Calculated properties

## low-density a-InGaZnO4 model with ρ = 4.75 g·cm⁻³, Zn atom (bonded to 4 O; 2.90 Å from the defect) at interstitial H (charge +1; as a hydroxyl; nearest metals Zn at 2.4 Å, In at 2.5 Å, Zn at 2.8 Å, Zn at 2.9 Å and Ga at 3.2 Å)
HSE06 on r²SCAN geometries results
remark: such values missed their lab check; a learned potential made the glass; includes a lasting rearrangement of the glass
⁶⁷Zn NMR quadrupolar coupling parameter C_Q: -20.8 MHz